Calculated properties

compound; space group; method; result
K3SiF7; P4/mbm; r2SCAN meta-GGA; "rigidity modulus 18 GPa; Young's modulus 47 GPa"
TiAl3-type TaPd₃; -; r2SCAN meta-GGA; bulk modulus B 231 GPa
hexagonal Ta₄C₃; P6₃/mmc; r2SCAN meta-GGA; "rigidity modulus 181 GPa; Young's modulus 452 GPa"
monoclinic PbLu₁₅Ti₁₆O₅₆; Cm; r2SCAN meta-GGA; heat of formation -3.51 eV atom⁻¹
monoclinic Ni₂Cu₄₉Ge₆(001) surface; C2/m; RPBE; "hydrogen adsorption energy calculated with the RPBE functional -0.18 eV; ΔE_ads(OH) at the RPBE level -0.08 eV; ΔE(*H) − ΔE(*OH) (GGA-RPBE) -0.10 eV"
trigonal ScAl₉N₁₀; P3m1; r2SCAN meta-GGA; bulk modulus B 203 GPa
TaNiGa; Pnma; r2SCAN meta-GGA; average volume per atom 14.0 Å³/atom
triclinic La₇Gd₉Si₈O₄₀; P1; r2SCAN+U ΔSCF; Stokes shift of the Ce³⁺ emission 0.64 eV